First-principles data

crystal & symmetry & method & result \\
\hline
La2IrPt & P-3m1 & DFT (r2SCAN) & L* (CIELAB colour) 66; CIE a* -2; b* -8; CIELAB chroma C* 9 \\
Ba$_2$Pd$_4$AuGe$_3$ & P$\bar{4}$m2 & DFT (r2SCAN) & average net Bader charge per Ba atom 1.30 e; average net Bader charge per Pd atom -0.53 e; average net Bader charge per Au atom -0.52 e; average net Bader charge per Ge atom 0.01 e \\
CaAgSeF & P4/nmm & DFT (r2SCAN) & K/G 2.14; longitudinal elastic wave velocity (v$_l$) 4.40 km s⁻¹; v$_t$ 2.36 km s⁻¹; average sound velocity 2.64 km s⁻¹; Debye temperature 298 K; amorphous limit of the lattice thermal conductivity 0.73 W/mK \\
Mg$_2$B$_2$O$_5$ & P2$_1$/c & hybrid DFT (HSE06) & computed E$_g$^dir 7.24 eV; computed band gap with SOC 7.21 eV \\
NpBr3F & Ima2 & r2SCAN+rVV10 & electron effective mass m* 11.00 m0 \\
NASICON-type KZr$_2$(AsO$_4$)$_3$ & - & DFT (r2SCAN) & average net Bader charge per K atom 0.90 e; average net Bader charge per Zr atom 2.80 e; average net Bader charge per As atom 2.93 e; average net Bader charge per O atom -1.27 e \\
URh6Pb & P4/mmm & DFT (r2SCAN) & mean imaginary dielectric constant ε₂ due to interband transitions at wavelengths of 800 to 2500 nm 53 \\
Mg$_2$CuIn$_3$ & Cmcm & DFT (r2SCAN) & reflectivity for light of wavelength 450 nm 80 %; reflectivity for light of wavelength 550 nm 81 %; reflectivity for light of wavelength 633 nm 82 %; reflectivity for light of wavelength 650 nm 82 % \\
Pd$_3$GaO$_6$ & Cmmm & DFT (r2SCAN) & (ρλ)_max (worst transport axis) 137 ×10⁻¹⁶ Ω m² \\
Sr$_2$PdGa$_3$Ge$_4$ & P$\bar{4}$m2 & DFT (r2SCAN) & average net Bader charge per Sr atom 1.40 e; average net Bader charge per Pd atom -0.68 e; average net Bader charge per Ga atom 0.01 e; average net Bader charge per Ge atom -0.54 e \\
LaY$_2$NpO$_8$ & P2/m & DFT (r2SCAN) & electron DOS effective mass 8.7 m0; effective DOS N$_c$ (T = 300 K) 6.5e+20 cm^-3; E$_{CB2}$ − E$_{CB1}$ 0.57 eV; m$_h$* 1.5 m0; hole density-of-states effective mass 4.7 m0; effective density of states for holes at T = 300 K 2.5e+20 cm^-3 \\
TaIr$_4$Al$_5$ & P4/mmm & DFT (r2SCAN) & computed energy band gap 0.00 eV \\